DFT results

Within r2SCAN, Pb2ZrTiO6 (#107) is found to have a valence band edge slope dE_v/dT at 300 K with fixed lattice parameters of 0.34 meV/K, a zero-point renormalization of the valence band maximum at fixed lattice parameters of 134 meV and a VB edge energy shift ΔE_v at 300 K excluding lattice expansion of 200 meV.
Within r2SCAN, InGa3O6 (Cm) is found to have a temperature coefficient of the conduction band edge at 300 K (fixed lattice) of -0.28 meV/K, a zero-point shift ΔE_CBM excluding lattice expansion of -130 meV and a CB edge energy shift ΔE_c at 300 K excluding lattice expansion of -180 meV.
Sc6WO12 (#148) was studied in r2SCAN, where its valence band edge slope dE_v/dT at 300 K with fixed lattice parameters equals 0.36 meV/K, its zero-point renormalization of the valence band maximum at fixed lattice parameters equals 269 meV and its VB edge energy shift ΔE_v at 300 K excluding lattice expansion equals 324 meV.
wurtzite-stannite Cu2HgGeS4 (#31) was studied in r2SCAN, where its valence band edge slope dE_v/dT at 300 K with fixed lattice parameters equals -0.02 meV/K, its zero-point renormalization of the valence band maximum at fixed lattice parameters equals 16 meV and its VB edge energy shift ΔE_v at 300 K excluding lattice expansion equals 6 meV.
Hf2ON2 (#139) was studied in r2SCAN, where its valence band edge slope dE_v/dT at 300 K with fixed lattice parameters equals 0.10 meV/K, its zero-point renormalization of the valence band maximum at fixed lattice parameters equals 127 meV and its VB edge energy shift ΔE_v at 300 K excluding lattice expansion equals 144 meV.
Within r2SCAN, In3GaP4 (#215) is found to have a valence band edge slope dE_v/dT at 300 K with fixed lattice parameters of 0.13 meV/K, a zero-point renormalization of the valence band maximum at fixed lattice parameters of 27 meV and a VB edge energy shift ΔE_v at 300 K excluding lattice expansion of 52 meV.
GaAl4P5 (Imm2) was studied in r2SCAN, where its temperature coefficient of the conduction band edge at 300 K (fixed lattice) equals -0.15 meV/K, its zero-point shift ΔE_CBM excluding lattice expansion equals -42 meV and its CB edge energy shift ΔE_c at 300 K excluding lattice expansion equals -70 meV.
Within r2SCAN, BeTe (#216) is found to have a temperature coefficient of the conduction band edge at 300 K (fixed lattice) of -0.15 meV/K, a zero-point shift ΔE_CBM excluding lattice expansion of -59 meV and a CB edge energy shift ΔE_c at 300 K excluding lattice expansion of -85 meV.
BaSb2O6 (#162) was studied in r2SCAN, where its valence band edge slope dE_v/dT at 300 K with fixed lattice parameters equals 0.62 meV/K, its zero-point renormalization of the valence band maximum at fixed lattice parameters equals 328 meV and its VB edge energy shift ΔE_v at 300 K excluding lattice expansion equals 444 meV.
Within r2SCAN, KHoS2 (#166) is found to have a valence band edge slope dE_v/dT at 300 K with fixed lattice parameters of 0.26 meV/K, a zero-point renormalization of the valence band maximum at fixed lattice parameters of 91 meV and a VB edge energy shift ΔE_v at 300 K excluding lattice expansion of 138 meV.
α-Si3N4 (P31c) was studied in r2SCAN, where its temperature coefficient of the conduction band edge at 300 K (fixed lattice) equals -0.22 meV/K, its zero-point shift ΔE_CBM excluding lattice expansion equals -230 meV and its CB edge energy shift ΔE_c at 300 K excluding lattice expansion equals -259 meV.
AuP (#74) was studied in r2SCAN, where its valence band edge slope dE_v/dT at 300 K with fixed lattice parameters equals 0.38 meV/K, its zero-point renormalization of the valence band maximum at fixed lattice parameters equals 40 meV and its VB edge energy shift ΔE_v at 300 K excluding lattice expansion equals 130 meV.
Within r2SCAN, Ge4Se3S (#2) is found to have a temperature coefficient of the conduction band edge at 300 K (fixed lattice) of -0.14 meV/K, a zero-point shift ΔE_CBM excluding lattice expansion of -25 meV and a CB edge energy shift ΔE_c at 300 K excluding lattice expansion of -56 meV.
Within r2SCAN, 1T-ZrS2 (P-3m1) is found to have a temperature coefficient of the conduction band edge at 300 K (fixed lattice) of -0.07 meV/K, a zero-point shift ΔE_CBM excluding lattice expansion of -55 meV and a CB edge energy shift ΔE_c at 300 K excluding lattice expansion of -59 meV.
Within r2SCAN, CdIn2Se4 (#121) is found to have a temperature coefficient of the conduction band edge at 300 K (fixed lattice) of -0.24 meV/K, a zero-point shift ΔE_CBM excluding lattice expansion of -27 meV and a CB edge energy shift ΔE_c at 300 K excluding lattice expansion of -84 meV.
Within r2SCAN, CuAu-ordered InGaP2 (P-4m2) is found to have a temperature coefficient of the conduction band edge at 300 K (fixed lattice) of -0.17 meV/K, a zero-point shift ΔE_CBM excluding lattice expansion of -25 meV and a CB edge energy shift ΔE_c at 300 K excluding lattice expansion of -61 meV.